First-principles data

hexagonal GaV2C in P63/mmc, hexagonal, Bi(Ga) defect, 1/8 substitution / optB86b-vdW / density of electronic states g(E) within roughly 0.4 eV on either side of the Fermi level 0.653 states/eV per atom
tetragonal Ga9ScY2 in P4/mmm, tetragonal, neutral V(Ga) defect (site 1 of 4), periodic cell with 24 atoms / HISS / density of electronic states g(E) within roughly 0.4 eV on either side of the Fermi level 0.311 states/eV per atom
tetragonal Ga5ZnO8 in I-4m2, tetragonal, neutral V(O) defect (next to 4 Ga), periodic cell with 28 atoms / HSE06 / density of electronic states g(E) within roughly 0.4 eV on either side of the Fermi level 0.010 states/eV per atom
trigonal Pt2Ti2SSe7 in P3m1, trigonal, neutral S(Se) defect (site 4 of 7), periodic cell with 36 atoms / rVV10 / density of electronic states g(E) within roughly 0.4 eV on either side of the Fermi level 0.401 states/eV per atom